Calculated properties

compound, system, functional, remark, result
ferroelectric orthorhombic HfO2, "point defect Ta_Hf, charge -2, spin 1/2, about C1 symmetry, nucleus: O with 4 Hf at 2.13 to 2.25 Å, 3.67 Å from the atom with the most spin", HSE06, this charge is never the stable one; the electron may be partly the host's own, "¹⁷O isotropic hyperfine coupling constant -5.14 MHz; axial component of the ¹⁷O hyperfine tensor, (A∥ − A_iso)/2 -1.38 MHz; quadrupolar coupling constant χ of oxygen-17 -1.57 MHz; quadrupole asymmetry parameter 0.31; Voronoi spin population of the atom 0.019 electrons; integrated s spin density inside the atomic PAW sphere 0.001 electrons"
alpha-Al2O3, "(Cu_i–Ga_Al) defect complex, charge +3, spin 1, about C1 symmetry, nucleus: O with 4 Al at 1.91 to 2.12 Å and 1 Cu at 1.92 Å, 1.92 Å from the atom with the most spin, the higher in isotropic coupling's size of 2 such", r2SCAN on HSE06 geometries, in a test radical the isotropic part was over 25% off the all-electron value, "¹⁷O isotropic hyperfine coupling constant -22.0 MHz; axial component of the ¹⁷O hyperfine tensor, (A∥ − A_iso)/2 -15.1 MHz"